Calculated properties

Compound & Space group & System & Theory & Result \\
\hline
(010) MgTi$_5$O$_{10}$ surface & P2$_1$/m, No. 11 & MgTiO$_2$ termination above 2 O and, on the other side, 2 O termination above Ti$_2$O$_2$ & r²SCAN & mean surface energy 1.14 J/m²; mean tensile surface stress averaged over directions 0.3 N/m \\
(310) Ti$_3$MoN$_4$ surface & Pm$\bar{3}$m, No. 221 & a half-occupied layer of Ti$_2$N$_2$ termination above TiMoN$_2$ & r²SCAN & mean surface energy 1.73 J/m²; mean tensile surface stress averaged over directions 2.1 N/m \\
(101) ordered AlSb$_{0.5}$As$_{0.5}$ surface & I$\bar{4}$2d, No. 122 & a half-occupied layer of Sb termination above Al & r2SCAN+rVV10 & mean surface energy 1.10 J/m²; filled surface states above valence top 0.53 eV; empty surface states below conduction bottom 0.59 eV; mean tensile surface stress averaged over directions 1.6 N/m \\
SrBi2Ta2O9 & Aea2 & (010) surface, ending in SrO over 2 O and, on the other side, ending in 2 O over Ta & r²SCAN & mean surface energy 1.27 J/m²; filled surface states above valence top 1.32 eV; empty surface states below conduction bottom 0.16 eV; mean tensile surface stress averaged over directions 3.5 N/m \\
Sr2RhRuO6 & R-3 & (0001) surface, ending in Rh over SrO3 and, on the other side, ending in SrO3 over Ru & r²SCAN & mean surface energy 1.49 J/m²; mean tensile surface stress averaged over directions -0.7 N/m \\
ErFe4Al8 & I4/mmm & (101) surface, ending in Al over Fe2Al2 and, on the other side, ending in Al over ErFe2Al2 & r²SCAN & mean surface energy 1.86 J/m²; mean tensile surface stress averaged over directions 0.5 N/m \\
Au4In & C2/m & (20-1) surface, ending in In over Au and, on the other side, ending in Au over Au and Au & r²SCAN & mean surface energy 0.93 J/m²; mean tensile surface stress averaged over directions 1.3 N/m \\
(101) AgInTeS surface & I2$_1$2$_1$2$_1$, No. 24 & Te termination above In and, on the other side, Ag termination above S & r2SCAN+rVV10 & mean surface energy 0.45 J/m²; mean tensile surface stress averaged over directions 0.0 N/m \\
(10$\bar{1}$4) Sb$_{16}$Te$_3$ surface & R$\bar{3}$m, No. 166 & Sb termination above Sb, Sb, Sb and Te & r2SCAN+rVV10 & mean surface energy 0.48 J/m²; mean tensile surface stress averaged over directions 1.0 N/m \\
MnCu3 & I4/mmm & (101) surface, ending in Mn over Cu and, on the other side, ending in Cu over Cu and Cu & r²SCAN & mean surface energy 1.84 J/m²; mean tensile surface stress averaged over directions 1.9 N/m \\
(0001) Sc$_3$Ti$_5$N$_8$ surface & R$\bar{3}$m, No. 166 & a half-occupied layer of Ti termination above 4 N & r²SCAN & mean surface energy 3.53 J/m²; mean tensile surface stress averaged over directions -2.5 N/m \\
(10$\bar{1}$1) NiAs-type IrSb surface & - & Sb termination above Ir and, on the other side, Ir termination above Sb & r²SCAN & mean surface energy 1.31 J/m²; mean tensile surface stress averaged over directions 1.2 N/m \\